hybrid DFT (HSE06) predicts that the Ge–N complex (Ge(In)–N(O)) in bixbyite In₂O₃ (charge +1, spin 1/2, on the In site with 6 O at a mean 2.18 Å, about C1 symmetry, nucleus: In with 5 O at 2.13 to 2.32 Å and 1 N at 2.25 Å, 2.25 Å from the atom with the most spin) (remark: this charge is never the stable one; the isotropic part lacks core polarization) has an isotropic hyperfine coupling constant a_iso for ¹¹⁵In of -148 MHz and a ¹¹⁵In anisotropic HF coupling A_aniso (A∥ = A_iso + 2A_aniso) of -3.42 MHz.
r²SCAN+rVV10 predicts that the reaction Si-H + H2O → Si-OH + H2 of one molecule with one Si-H bond in Si₄₆N₃₂C₂₆H₂₈ model of a-SiCN:H at 21 at% H (at one 1.49 Å bond picked for a low transition state, with the attacked Si bonded to 1 H, 1 N and 2 C, and the leaving H to 1 Si, at the transition state) (remark: the glass is a bond-switching model; other bonds change too) has an imaginary-mode wavenumber with the rest of the host held rigid of 139 cm⁻¹, a distance between the attacked Si and the leaving H of 2.08 Å, a distance of the molecule's oxygen atom from the attacked silicon atom of 1.89 Å, an interatomic distance between the reacting molecule's O and the migrating H of 1.00 Å and an internuclear distance r between the leaving and transferred H atoms of 1.52 Å.